Computed values

monoclinic ordered Y$_2$BiSb$_{0.5}$As$_{0.5}$ (space group P2/m) | hybrid DFT (HSE06) | calculated electronic band gap E$_g$ with SOC included 0.00 eV
rhombohedral MgNi$_4$P$_2$ (space group R$\bar{3}$m) | DFT (r2SCAN) | CIE L* 78 | CIE a* -1 | CIE 1976 b* coordinate 0.00 | C* value in CIELAB color space 1
rhombohedral Ca$_4$In$_3$ (space group R$\bar{3}$) | DFT (r2SCAN) | C$_{15}$ 8.1 GPa
trigonal Cs$_3$TlMn$_2$Cl$_9$ (space group P$\bar{3}$m1) | r²SCAN+U+rVV10 | magnetization M 0.00 μB/atom
orthorhombic La$_3$GeBi (space group Cmcm) | r²SCAN+rVV10 | Fermi-level DOS including spin-orbit effects 0.66 per eV per atom
Tl3ThF7 (space group Cmcm) | DFT (r2SCAN) | band gap E$_g$ neglecting spin-orbit coupling (r2SCAN) 3.58 eV
K2Ac2Ti3O10 (space group I4/mmm) | DFT (r2SCAN) | calculated SOC-corrected minimum direct gap 2.41 eV
Sc5Ni2 (space group C2/c) | DFT (r2SCAN) | K$_0$ 75 GPa
monoclinic Na$_2$Cr$_2$TaSe$_6$ (space group C2/m) | DFT (r2SCAN) | unsigned quadrupole coupling constant (QCC) of Cr 4.06 MHz | highest pure quadrupole resonance frequency of chromium 2.28 MHz | Ta-site V$_{zz}$ 10.7 ×10²¹ V/m² | EFG asymmetry parameter η at the Ta site 0.65 | unsigned quadrupole coupling constant (QCC) of Ta 817 MHz | highest pure quadrupole resonance frequency of tantalum 167 MHz
triclinic Sr$_3$Al$_3$N$_5$ (space group P$\bar{1}$) | DFT (r2SCAN) | E(VB) − E(VB−1) 0.10 eV
monoclinic Ca$_4$DyO(BO$_3$)$_3$ (space group Cm) | DFT (r2SCAN) | hole effective mass along b 2.5 m₀ | m$_h$* at 16° from [101] 3.0 m₀ | m$_h$* at 28° from [10$\bar{1}$] 21 m₀
monoclinic Y$_6$As$_2$PSe$_3$ (space group C2/m) | DFT (r2SCAN) | volume-normalised absorption cross-section of a small spherical particle in water over 400–700 nm 8.4 μm²/μm³ | volume-normalised absorption cross-section of a small spherical particle in water over 700–1350 nm 26 μm²/μm³